DFT results

gas-phase ion-pair formation e⁻ + Ru(EtCp)(CO)2 → Ru(CO)2⁺ + EtCp⁻ + e⁻ by r2SCAN-D4//ωB97X-D3(BJ) (remark: not checked against measurements) → 0 K thermochemical threshold energy 10.05 eV
gas-phase dissociative electron attachment e⁻ + AlMe(NHMe) → AlMe + NHMe⁻ by ωB97M-V//ωB97X-D3(BJ) (remark: not checked against measurements) → 0 K thermochemical threshold energy 2.12 eV